Calculated properties

tetragonal strontium titanium trioxide, Ti vacancy, net magnetization 1 μB (q = -1), 0 μB (q = -2), metastable geometry for q = -2 by HSE (remark: one charge is never the lowest (negative U); depends on the cell's size; may include a distortion of the host itself; such values missed their lab check) -> ΔE_rel at q = -1, initial geometry q = -2 1.43 eV, Huang–Rhys factor in charge state -1, starting from the geometry of charge state -2 37, effective phonon energy at charge -1, -1/-2 configuration coordinate 33 meV, ΔE_rel at q = -2, initial geometry q = -1 1.51 eV, Huang–Rhys factor in charge state -2, starting from the geometry of charge state -1 38, effective phonon energy at charge -2, -1/-2 configuration coordinate 35 meV